hexagonal La$_{2}$O$_{3}$, Zr–Y complex ($\mathrm{Zr_{La}}$–$\mathrm{Y_{La}}$), charge 0, spin 1/2, about Cs symmetry, nucleus: Zr with 5 O at 2.06 to 2.13 Å, part of the defect and with the most spin
functional: DD-PBE0 on HSE06 geometries
remark: this charge is never the stable one
Voronoi spin population of the atom: 0.175 electrons

hafnon (HfSiO$_{4}$), H–P complex ($\mathrm{H_{i}}$–$\mathrm{P_{Si}}$), charge -1, spin 1/2, about C1 symmetry, nucleus: Hf with 8 O at 2.09 to 2.33 Å, 3.76 Å from the atom with the most spin
functional: DD-PBE0 on HSE06 geometries
remark: this charge is never the stable one
Voronoi spin population of the atom: 0.026 electrons

GaP, Ti substitutional on Ga ($\mathrm{Ti_{Ga}}$), charge 0, spin 1/2, about D2 symmetry, nucleus: Ga with 4 P at 2.36 to 2.37 Å, 3.88 Å from the atom with the most spin, mean of 4 alike
functional: PBEsol on HSE06 geometries
remark: another electronic state than HSE06's
Voronoi spin population of the atom: 0.010 electrons

cubic Y2O3 (space group Ia-3), Al on Y's site next to Al on Y's site, charge +1, spin 1/2, on the Y site with 6 O at a mean 2.28 Å and the Y site with 6 O at a mean 2.28 Å, about C1 symmetry, nucleus: Y with 6 O at 2.21 to 2.50 Å, 2.5 Å from the atom with the most spin, mean of 2 alike
functional: r²SCAN on HSE06 geometries
remark: a lower, rearranged state exists
Voronoi spin population of the atom: -0.005 electrons

HfZrO$_{4}$ (space group Pc), H–Y complex ($\mathrm{H_{i}}$–$\mathrm{Y_{Hf}}$), polar orthorhombic phase, Hf and Zr in alternate (001) planes, charge +1, spin 1/2, about C1 symmetry, nucleus: Hf with 7 O at 2.07 to 2.16 Å and 1 H at 2.42 Å, 3.22 Å from the atom with the most spin
functional: PBEsol on HSE06 geometries
Voronoi spin population of the atom: -0.004 electrons

α-Al$_{2}$O$_{3}$ (space group R-3c), Si–N complex ($\mathrm{Si_{Al}}$–$\mathrm{N_{O}}$), charge -1, spin 1/2, about C1 symmetry, nucleus: Si with 1 N at 1.68 Å and 2 O at 1.76 to 1.77 Å, part of the defect and with the most spin
functional: r²SCAN on HSE06 geometries
remark: this charge is never the stable one
Voronoi spin population of the atom: 0.533 electrons

cubic diamond (C), S–O complex ($\mathrm{S_{C}}$–$\mathrm{O_{C}}$), charge +1, spin 1/2, about Cs symmetry, nucleus: C with 4 C at 1.53 to 1.55 Å, 2.34 Å from the atom with the most spin
functional: r²SCAN on HSE06 geometries
Voronoi spin population of the atom: 0.021 electrons

3C-SiC, Au substitutional on Si ($\mathrm{Au_{Si}}$), 3C polytype, charge +1, spin 1, about C1 symmetry, nucleus: Au with 4 C at 2.10 to 2.12 Å, part of the defect, 2.12 Å from the atom with the most spin
functional: HSE06
remark: the ground state is unsure
Voronoi spin population of the atom: 0.362 electrons
integrated s spin density inside the atomic PAW sphere: -0.014 electrons
PAW-sphere p spin population of the atom: 0.176 electrons
d-orbital spin population in the atom's PAW sphere: 0.183 electrons

GaAs, Te–As complex ($\mathrm{Te_{As}}$–$\mathrm{As_{Ga}}$), charge 0, spin 1/2, about C3v symmetry, nucleus: Ga with 4 As at 2.45 to 2.46 Å, 8.11 Å from the atom with the most spin, mean of 6 alike
functional: DD-PBE0 on HSE06 geometries
Voronoi spin population of the atom: 0.007 electrons

monoclinic Ga$_{2}$O$_{3}$, Li–F complex ($\mathrm{Li_{Ga}}$–$\mathrm{F_{O}}$), charge 0, spin 1/2, on the Ga site with 4 O at a mean 1.84 Å and the O site with 3 Ga at a mean 1.91 Å, about C1 symmetry, nucleus: Ga with 4 O at 1.82 to 1.89 Å, 1.89 Å from the atom with the most spin
functional: HSE06
Voronoi spin population of the atom: -0.006 electrons
integrated s spin density inside the atomic PAW sphere: -0.005 electrons
PAW-sphere p spin population of the atom: -0.010 electrons
d-orbital spin population in the atom's PAW sphere: 0.005 electrons

zinc-blende InP (space group F-43m), N on P's site next to a vacancy of P, charge 0, spin 1/2, about C1 symmetry, nucleus: P with 4 In at 2.54 to 2.64 Å, 2.64 Å from the atom with the most spin, mean of 2 alike
functional: PBEsol on HSE06 geometries
remark: this charge is never the stable one
Voronoi spin population of the atom: 0.064 electrons

ZnO, Li–Ag complex ($\mathrm{Li_{Zn}}$–$\mathrm{Ag_{Zn}}$), charge -1, spin 1/2, about Cs symmetry, nucleus: O with 3 Zn at 1.94 to 1.95 Å and 1 Ag at 2.31 Å, 2.31 Å from the atom with the most spin, mean of 2 alike
functional: r²SCAN on HSE06 geometries
Voronoi spin population of the atom: 0.084 electrons

monoclinic InGaZnO$_{4}$ (space group P2/m), F–Li complex ($\mathrm{F_{i}}$–$\mathrm{Li_{Zn}}$), Ga and Zn ordered in rows, charge -1, spin 1/2, about C1 symmetry, nucleus: In with 6 O at 2.14 to 2.23 Å, 5.04 Å from the atom with the most spin
functional: HSE06
Voronoi spin population of the atom: 0.000 electrons

rutile SnO$_{2}$, Hg substitutional on Sn ($\mathrm{Hg_{Sn}}$), charge -1, spin 1/2, about C2h symmetry, nucleus: Sn with 6 O at 2.05 to 2.07 Å, 6.73 Å from the atom with the most spin, mean of 2 alike
functional: DD-PBE0 on HSE06 geometries
Voronoi spin population of the atom: 0.001 electrons

AlN, W substitutional on Al ($\mathrm{W_{Al}}$), charge -1, spin 2, about Cs symmetry, nucleus: Al with 4 N at 1.85 to 1.91 Å, 3.07 Å from the atom with the most spin
functional: HSE06
remark: sensitive to the k-mesh
Voronoi spin population of the atom: 0.013 electrons
integrated s spin density inside the atomic PAW sphere: 0.003 electrons
PAW-sphere p spin population of the atom: 0.004 electrons
d-orbital spin population in the atom's PAW sphere: 0.002 electrons

β-Si$_{3}$N$_{4}$, Al–Al complex ($\mathrm{Al_{Si}}$–$\mathrm{Al_{Si}}$), charge -1, spin 1/2, about Cs symmetry, nucleus: Si with 4 N at 1.74 Å, 3.33 Å from the atom with the most spin, mean of 2 alike
functional: r²SCAN on HSE06 geometries
Voronoi spin population of the atom: 0.000 electrons

HfO2 (space group Pca21), F on O's site next to a vacancy of O, charge 0, spin 1/2, on the O site with 3 Hf at a mean 2.10 Å and the O site with 4 Hf at a mean 2.18 Å, about C1 symmetry, nucleus: Hf with 7 O at 2.03 to 2.26 Å, 5.9 Å from the atom with the most spin
functional: HSE06
remark: the electron may be partly the host's own
Voronoi spin population of the atom: 0.003 electrons
d-orbital spin population in the atom's PAW sphere: 0.003 electrons

baddeleyite (ZrO$_{2}$), vacancy–Nb complex ($\mathrm{v_{O}}$–$\mathrm{Nb_{Zr}}$), charge -1, spin 1, on the O site with 4 Zr at a mean 2.21 Å, about C1 symmetry, nucleus: Zr with 7 O at 2.05 to 2.29 Å, 3.43 Å from the atom with the most spin
functional: HSE06
Voronoi spin population of the atom: 0.010 electrons
integrated s spin density inside the atomic PAW sphere: 0.002 electrons
d-orbital spin population in the atom's PAW sphere: 0.007 electrons

GaN, Li–Mn complex ($\mathrm{Li_{i}}$–$\mathrm{Mn_{Ga}}$), charge 0, spin 5/2, about Cs symmetry, nucleus: Ga with 4 N at 1.91 to 1.97 Å, 3.04 Å from the atom with the most spin
functional: HSE06
Voronoi spin population of the atom: 0.008 electrons
integrated s spin density inside the atomic PAW sphere: 0.002 electrons
PAW-sphere p spin population of the atom: 0.002 electrons
d-orbital spin population in the atom's PAW sphere: 0.003 electrons

tetragonal SrTiO3 (space group I4/mcm), Ir on Ti's site, charge +1, spin 1, about C1 symmetry, nucleus: Ir with 6 O at 1.88 to 1.98 Å, part of the defect and with the most spin
functional: r²SCAN on HSE06 geometries
remark: some of the distortion may be the host's own
Voronoi spin population of the atom: 1.078 electrons

diamond-cubic Ge (space group Fd-3m), interstitial H, at the measured lattice, charge 0, spin 1/2, about D3d symmetry, nucleus: Ge with 1 H at 1.68 Å and 3 Ge at 2.41 to 2.42 Å, with the most spin, mean of 2 alike
functional: HSE06
remark: this charge is never the stable one; probably depends on the cell's size
Voronoi spin population of the atom: 0.159 electrons
integrated s spin density inside the atomic PAW sphere: 0.020 electrons
PAW-sphere p spin population of the atom: 0.102 electrons
d-orbital spin population in the atom's PAW sphere: -0.001 electrons

rutile GeO$_{2}$, Ru substitutional on Ge ($\mathrm{Ru_{Ge}}$), charge +1, spin 3/2, about D2h symmetry, nucleus: Ru with 6 O at 1.91 to 1.94 Å, part of the defect and with the most spin
functional: HSE06
Voronoi spin population of the atom: 2.100 electrons
integrated s spin density inside the atomic PAW sphere: 0.010 electrons
PAW-sphere p spin population of the atom: 0.007 electrons
d-orbital spin population in the atom's PAW sphere: 2.075 electrons

zincblende SiGe, Cd substitutional on Si ($\mathrm{Cd_{Si}}$), an ordered alloy, charge 0, spin 1, about C3v symmetry, nucleus: Si with 4 Ge at 2.40 Å, 5.96 Å from the atom with the most spin, mean of 6 alike
functional: HSE06
remark: the ground state is unsure; probably depends on the cell's size
Voronoi spin population of the atom: 0.017 electrons
integrated s spin density inside the atomic PAW sphere: 0.001 electrons
PAW-sphere p spin population of the atom: 0.007 electrons
d-orbital spin population in the atom's PAW sphere: 0.001 electrons

Si, Cr–Sn complex ($\mathrm{Cr_{i}}$–$\mathrm{Sn_{Si}}$), charge +1, spin 5/2, about C2v symmetry, nucleus: Si with 4 Si at 2.32 to 2.36 Å, 4.83 Å from the atom with the most spin, mean of 2 alike
functional: r²SCAN on HSE06 geometries
Voronoi spin population of the atom: 0.013 electrons